With r2SCAN+rVV10, we obtain for ClF3 on clean monoclinic HfO2(001) (coverage 0.95 per nm², reacted: split into FCl (on O) and 2 × F (on Hf), 2 Cl-F bonds opened) (remark: the surface is metastable, as it has a lower form) a nonlocal correlation contribution to the adsorption energy (dispersion) of -0.32 eV. Calculations on vanadium (V, which isn't a vacancy) on In's site in InAlP2 (P-4m2) with DD-RSH-CAM yield a nearest-neighbor V-P distance (charge state 0) of 2.42 Å, an off-center distance of the V dopant, charge state 0 of 0.01 Å, a nearest-neighbor V-P distance (charge state -1) of 2.48 Å and an off-center distance of the V dopant, charge state -1 of 0.11 Å. With HSE, we obtain for La on Hf's site next to Y on Hf's site in HfSiO4 (I41/amd) (charge 0, spin 1, about C1 symmetry, nucleus: Si with 4 O at 1.60 to 1.62 Å, 6.25 Å from the atom with the most spin) (remark: the defect's images may have set the spin's place; the isotropic part lacks core polarization) a Si-29 contact hyperfine constant of 15.2 MHz and a b(²⁹Si) (A∥ = a + 2b) of -0.15 MHz. Calculations on an In atom (bonded to 5 O; 3.54 Å from the defect) at an O vacancy (charge 0; the missing O was bonded to 2 In and 1 Zn; nearest metals In at 1.2 Å, In at 2.1 Å, Zn at 2.2 Å, Zn at 3.1 Å and In at 3.4 Å) in amorphous In-Zn-O with In:Zn = 5:1 with HSE06 on r2SCAN geometries (remark: such values missed their lab check, which had only other elements; a learned potential made the glass) yield a ¹¹⁵In C_Q of 190 MHz. With r2SCAN ΔSCF on r2SCAN+rVV10 geometries, we obtain for a surface Ir atom (bonded to H, O and 9 Ir; 1.2 Å below the adsorbate-free surface's top heavy atom; one of 2 alike) beside reacted SiH2(NMe2)2 (split into C4H12N2Si (on Ir and O), H (on O) and H (on Ir)) on Ir(111) with one fcc-bound O atom per four top-layer Ir atoms (2×2 periodicity) (θ = 0.98 nm⁻²) (remark: its lab check passed, but had no case like this; other products may be lower) an Ir 4f7/2 binding energy (referenced to the Fermi level, calibrated to one measured line) of 60.66 eV, a ΔE_B(Ir 4f7/2) relative to the substrate line of -0.15 eV, an Ir 4f7/2 initial-state shift vs. the substrate line of -0.17 eV and a final-state (screening) contribution to the Ir 4f7/2 binding energy shift from the substrate line of 0.02 eV. Calculations on an In atom (bonded to 5 O at 2.11 to 2.23 Å) in amorphous In-Ga-Zn oxide (In:Ga:Zn = 5:1:3) (defect-free, quenched sample 6) with r2SCAN with semicore states (remark: such values missed their lab check, which had only other elements; a learned potential made the glass; the sign means little, as η is near 1) yield a ¹¹⁵In C_Q of 189 MHz. With HSE06 on r2SCAN+rVV10 geometries, we obtain for HfO2:(La,Nb) in the polar Pca2₁ phase, on 6.25% and 6.25% of cation sites respectively (-2% biaxial strain relative to the polar phase's (001) plane, lowest-energy orientation for this phase, one Hf28La2Nb2O64 SQS cell) (remark: not checked against measurements) a theoretical electronic band gap (counting any defect levels) of 4.6 eV. Calculations on the aqueous cleavage of the Ta-O bond of TaO(OH)2-OTaO(OH)2 (a cluster model of Ta2O5) by OH⁻ (no further explicit waters, etchant at 1 mol/L, hydrolysis) with ωB97M-V/C-PCM//B3LYP-D4 (remark: this method missed its lab check; rough, as its top isn't a saddle; the metal has fewer neighbors than in many solids, so may react far more easily than its film; the metal may hold too few waters; with so few waters the barrier may be far off; ωB97M-V's barriers on metals are below measured ones; forms with a further bridge, which can be much lower, were left out) yield a Gibbs energy of activation at 25 °C taken as the largest increase from the reactants or any preceding minimum of 91.8 kJ mol⁻¹ and a log₁₀(k_TST/s⁻¹) per bond (25 °C, [etchant] = 1 M) of -3.3. With r2SCAN+rVV10, we obtain for a gain peak (mostly the O-H stretch of hydrogen-bonded OH bonded to two Al; the higher in wavenumber of 2 such) in the infrared difference spectrum (after less before, reacting groups only, field normal to the surface, 20 cm-1 line width) of the step O-H* + Si(nPr)Cl3 → O-Si(nPr)Cl2* + HCl on hydroxylated (0001) surface of α-Al2O3 at a bridging OH coverage of 15.3 nm⁻² (A_cell = 1.4 nm²) (remark: such values missed their lab check in r2SCAN+rVV10; the product may have lower forms) a harmonic vibrational wavenumber ν̃ of 3781 cm⁻¹. Calculations on a Si atom (bonded to 1 O at 1.64 Å and 3 Si at 2.35 to 2.37 Å; bonded to the added O; 1.1 Å into the Si0.75Ge0.25 from the interface) at an N dangling bond (backed by two Si) with O in place of the N (charge 0; 0.1 Å into the amorphous SiO2 from the interface) in a stack of nitridated SiO2 on Si0.75Ge0.25(110) strained to Si with r2SCAN ΔSCF on HSE06 geometries (remark: atoms' shifts narrowly missed their lab check; one small model of the interface; the frozen core made Si's shifts 12% too large in test molecules) yield a defect-induced shift in the Si 2p binding energy of the same atom of 0.45 eV. Calculations on gaseous Ga(EtCp)Me2 (name: (ethylcyclopentadienyl)dimethylgallium) with binary-encounter-Bethe (BEB) theory on G0W0 levels//ωB97X-D3(BJ) (remark: not checked against measurements) yield an electron-impact TICS at 70 eV of 28.0 Å², an electron-impact TICS at 100 eV of 27.1 Å², an electron-impact TICS at 200 eV of 21.4 Å², an electron-impact TICS at 500 eV of 12.7 Å² and an electron-impact TICS at 1000 eV of 7.79 Å². With r2SCAN on HSE06 geometries, we obtain for a Te atom occupying an O lattice site (TeO) in bixbyite In2O3 (charge +1, spin 1/2, about C1 symmetry, nucleus: O with 4 In at 2.14 to 2.28 Å, 3.36 Å from the atom with the most spin) (remark: this charge is never the stable one; in a test radical the isotropic part was over 25% off the all-electron value) a ¹⁷O isotropic hyperfine coupling constant of -46.7 MHz and an A_dip(¹⁷O) (A∥ = A_iso + 2A_dip) of -8.85 MHz. Calculations on the band of the symmetric Mo-C stretch of CH3 bonded to three Mo (one mode per cell) at the reacting site before the step Me* + H* → CH4 (earlier: CH4 dissociates at a bond to H) on clean (110) surface of molybdenum (A_cell = 1.1 nm²) with GGA-PBEsol (remark: not checked against measurements) yield a surface-normal component of the infrared intensity per cell of 0.0 km/mol. With HSE06+rVV10 on r2SCAN+rVV10 geometries, we obtain for 1T-HfS2 monolayer, free-standing, with one top-side S point vacancy and one Sr atom (remark: not checked against measurements; the path didn't fully converge; assumes that the spin changes freely) a permeation barrier through the sheet from the upper side, relative to the adsorption site where the atom lands of 3.63 eV and an energy barrier for penetration through the sheet from below, measured from the landing site of 2.98 eV. With HSE, we obtain for a vanadium atom occupying a Si lattice site in beta-Si3N4 (P6_3/m) (charge -1, spin 1, about Cs symmetry, nucleus: N with 2 Si at 1.69 Å and 1 V at 1.94 Å, 1.94 Å from the atom with the most spin) an isotropic part of the nitrogen-14 hyperfine tensor of -4.62 MHz, a ¹⁴N dipolar HFCC A_dip (A∥ = A_iso + 2A_dip) of 0.10 MHz, a N↑ − N↓ in the atom's Voronoi cell of 0.028 electrons, a net s-electron spin within the atom's projector augmented-wave sphere of -0.003 electrons and a p-projected spin magnetization within the atom's PAW sphere of -0.002 electrons. With ωB97M-V/C-PCM//B3LYP-D4, we obtain for the breaking of the germanium-germanium bond in Ge(GeH3)2(OH)-GeH3 (a molecular model of germanium) by the NH2O⁻ ion in water (microsolvated by 3 extra waters, 1 mol/L etchant, associative route) (remark: this method missed its lab check; ωB97M-V's barriers for Ge and SiGe are far above those from measured etch rates) a Gibbs energy of activation at 25 °C taken as the largest increase from the reactants or any preceding minimum of 70.2 kJ mol⁻¹ and a log₁₀(k_TST/s⁻¹) per bond (25 °C, [etchant] = 1 M) of 0.5.